β-Si₃N₄ (101̄0) surface without adsorbates, N atom (bonded to H and 2 C, and to Si of the surface) of intact adsorbed HNMe2, 0.76 nm⁻² coverage by HSE06 ΔSCF on r²SCAN+rVV10 geometries (remark: its lab check passed, but had no case like this; a bond of the surface opens) => binding energy Eb of the nitrogen 1s level with respect to the vacuum level of the surface without adsorbates (calibrated to one measured line) 408.09 eV, N 1s binding energy shift relative to the substrate peak 4.50 eV
HfO₂(1̄11) (monoclinic, fluorinated, F coverage 18.3 nm⁻²), N atom (bonded to 3 H, and to Hf of the surface; donating an H bond to F) of intact adsorbed NH3, 0.76 nm⁻² coverage by r²SCAN ΔSCF on r²SCAN+rVV10 geometries (remark: its lab check passed, but had no case like this; the surface is metastable, as it has a lower form; a bond of the surface opens) => binding energy Eb of the nitrogen 1s level with respect to the vacuum level of the surface without adsorbates (calibrated to one measured line) 406.88 eV